Calculated properties

hydrolytic cleavage of the indium–phosphorus bond of the InP model compound In(OH)$_{2}$(H$_{2}$O)-PH$_{2}$ by H$_{3}$O⁺ in aqueous acid, 3 more waters included explicitly, 1 mol dm⁻³ etchant, proceeds by hydrolysis; ωB97M-V/SMD//B3LYP-D4 (remark: this method missed its lab check; includes the metal's uptake of water; the metal may hold too few waters); electronic complexation energy (reactant complex minus separated reactants): -125.3 kJ mol⁻¹; electronic energy of the first transition state relative to the separated reactants (H transfer): -4.8 kJ/mol; electronic energy of the intermediate relative to the separated reactants (with the bond whole and no new group other than water on the metal): -69.3 kJ/mol; ΔE(TS2, In–P cleavage) relative to separated reactants: -59.3 kJ mol⁻¹; electronic energy of the post-reaction complex with respect to the separated reactants: -67.2 kJ mol⁻¹
aqueous cleavage of the Sn-O bond of Sn(CH3)(OH)2-OSn(OH)2CH3 (a cluster model of a tin-oxo resist) by two HF, microsolvated by 3 additional H2O, c(preassociated etchant) = 1 mol/L, entering ligand first adds to the metal center; ωB97M-V/SMD//B3LYP-D4 (remark: this method missed its lab check; includes the metal's uptake of water; the metal may hold too few waters; forms with a further bridge, which can be much lower, were left out); electronic complexation energy (reactant complex minus separated reactants): -111.8 kJ mol⁻¹; electronic energy of the first transition state (Sn-F bond formation) relative to the separated reactants: -65.3 kJ mol⁻¹; electronic energy of the 1st intermediate (target bond intact, non-water ligand added to the metal) minus the sum of the electronic energies of the isolated reactants: -94.6 kJ mol⁻¹; electronic energy ΔE of the second TS (transfer of 2 H) measured from the separated reactants: -89.4 kJ mol⁻¹; ΔE$_{elec}$ (separated reactants → Int2, bond intact, new metal-bound group other than H2O): -119.0 kJ mol⁻¹; electronic energy of the third intermediate relative to the separated reactants (with the bond whole and a new group other than water on the metal): -154.6 kJ/mol